DFT results

| crystal | space group | case | theory | remark | result |
|---|---|---|---|---|---|
| (110)-oriented Rb2AgNiF6 surface | Fm-3m, No. 225 | 11.9 Å thick layer | r²SCAN+rVV10 | doubtful: it includes the strain energy of another functional's geometry | surface energy γ 0.7 J/m² |
| Ge2Sb4Se3Te5 | R3m | Sn substituting for Sb (site 1 of 4), 8.33% Sn | rVV10 | - | calculated energy of the lowest unoccupied state relative to the highest occupied state 0.000 eV |
| (100)-oriented GaAl2N3 surface | C2/m, No. 12 | 18.5 Å thick layer | optB88-vdW | - | electron affinity 3.2 eV |
| Au8Sn | I4/mmm | - | DFT-HSE06 | doubtful | density of states N(E) averaged over approximately E_F ± 0.2 eV 0.236 states/eV per atom |
| IrPdPtAgO6 | R3, No. 146 | - | DFT-PBEsol | - | average volume per atom 12 A^3/atom |
| (010)-oriented Sr2CdTeO6 surface | C2/m, No. 12 | 11.5 Å thick layer | DFT-HSE06 | - | electron affinity 4.1 eV |
| Ti2VMo5N4 | Pmm2, No. 25 | neutral missing N atom (next to 5 Mo and 1 V), supercell size: 24 atoms | DFT-PBEsol | - | density of states N(E) averaged over approximately E_F ± 0.4 eV 0.603 states/eV per atom |
| GaAl5As6 | P-4m2, No. 115 | - | DFT (LDA) | - | calculated widest band gap in the vicinity of the Fermi level 1.460 eV; calculated energy of the lowest unoccupied state relative to the highest occupied state 1.460 eV |
| Ag2FeSnS4 | Fmm2 | Al substituting for Sn, 1 in 4 | MS1 | doubtful: it includes the strain energy of another functional's geometry | ΔE_sub -1.7 eV |
| (11-20)-oriented YTlGeBr6 surface | P312, No. 149 | 14.4 Å thick layer | mBEEF | - | ionisation energy 7.0 eV |
| (110)-oriented TiVMoCo surface | P4mm, No. 99 | 4.3 Å thick layer | optB86b-vdW | - | density of states N(E) averaged over approximately E_F ± 0.2 eV 1.228 states/eV per atom |
| tetragonal YOCl | P4/nmm, No. 129 | neutral missing Cl atom, supercell size: 24 atoms | DFT-r2SCAN | - | mean outward displacement of first-shell atoms from the defect site -0.032 angstrom; greatest distance moved by any host atom 0.156 angstrom |
| La2AgZn4Ge3 | P-4m2, No. 115 | neutral missing Zn atom (site 3 of 3), supercell size: 30 atoms | vdW-DF2 | - | density of states N(E) averaged over approximately E_F ± 0.4 eV 0.391 states/eV per atom |
| linzhiite (FeSi2) | - | Mo substitutional on Si, substituted fraction x = 1/16 | MACE-MPA-0 (machine-learned potential) | - | ΔE_sub 1.2 eV |
| Y3Zn2Si4 | C2/m | (001) surface, 15.7 Å film | DFT-HSE06 | - | calculated bandgap energy 0.0 eV |
| Sc3SnCN | P-3m1 | - | DFT-PBEsol | - | density of states N(E) averaged over approximately E_F ± 0.4 eV 0.342 states/eV per atom |
| In2GaP3 | Pmn21 | Zn substituting for Ga, 1 in 4 | MS0 | - | calculated widest band gap in the vicinity of the Fermi level 1.339 eV; calculated energy of the lowest unoccupied state relative to the highest occupied state 0.000 eV |
| Au2ZnSiSe4 | Pmn21, No. 31 | - | PET-OMat-S+D3(BJ) (machine-learned potential) | - | Debye temperature from elastic wave velocities 161.0 K |
| WCo5Pt6 | Cmmm, No. 65 | - | DFT-HSE06 | - | magnetic moment per atom 0.9 μB/atom |
| GdAg2 | I4/mmm, No. 139 | Zr substitutional on Gd, substituted fraction x = 1/9 | DFT-r2SCAN | - | ΔE_sub 0.7 eV |
| MgLa2Sn9 | P4/mmm | neutral Mg-on-La antisite, 24-atom cell, from the pure elements | DFT-HSE06 | doubtful: it includes the strain energy of another functional's geometry | E_form 2.5 eV |
| Lu2Cu2In | P4/mbm | (101) surface, 9.8 Å film | DFT-r2SCAN | - | surface energy γ 1.5 J/m² |
| (001)-oriented LaRuIn4 surface | Pmma, No. 51 | 7.4 Å thick layer | DFT-HSE06 | doubtful: it includes the strain energy of another functional's geometry | surface energy γ 1.0 J/m² |
| VSn3SSe7 | Cm, No. 8 | nanosheet, 1L | DFT (LDA) | - | density of states N(E) averaged over approximately E_F ± 0.2 eV 0.281 states/eV per atom; spin polarization near the Fermi level 43.91 %; maximum local spin moment 0.928 Bohr magnetons |
| (10-10)-oriented FeCo4Pt surface | P6/mmm, No. 191 | 10.4 Å thick layer | DFT-PBEsol | - | E_vac − E_F 4.4 eV |
| RhPdNiAl | F-43m | Zn substituting for Ni, 1 in 8 | AM05 | - | density of states N(E) averaged over approximately E_F ± 0.4 eV 1.111 states/eV per atom; spin polarization near the Fermi level -38.91 %; maximum local spin moment 0.552 Bohr magnetons |
| NaMgCuF6 | P312, No. 149 | - | r²SCAN+rVV10 | doubtful | CBM effective mass 5.51 mₑ |
| BeH2O2 | P212121 | P substituting for O (site 2 of 2), 1 in 16 | MACE-MPA-0 (machine-learned potential) | - | ΔE_sub 6.3 eV |
| ZrSn3TeS7 | Pm | - | r²SCAN+D3(BJ) | doubtful: it includes the strain energy of another functional's geometry | mixing energy relative to ZrSn3S8 and ZrSn3Te8 in the P2/m structure 8.421 meV atom⁻¹ |
| scheelite-type BaWO4 | I41/a, No. 88 | Cu substitutional on W, with 25% copper | PBEsol+DMFT | - | highest long-lived on-site d-electron moment in the paramagnetic (PM) phase 0.162 Bohr magnetons; maximum instantaneous local moment of a d shell 0.854 Bohr magnetons |
| Ru3Al2B2 | Cmmm | Si substituting for Al, 1 in 10 | MS-B86bl | doubtful: it includes the strain energy of another functional's geometry | ΔE_sub 0.5 eV |
| SnGe3O8 | P2/m, No. 10 | N substitutional on O (site 3 of 4), substituted fraction x = 1/32 | DFT-HSE06 | - | calculated widest band gap in the vicinity of the Fermi level 3.232 eV; calculated energy of the lowest unoccupied state relative to the highest occupied state 3.232 eV; total magnetization of the cell 1 Bohr magnetons; maximum local spin moment 0.746 Bohr magnetons |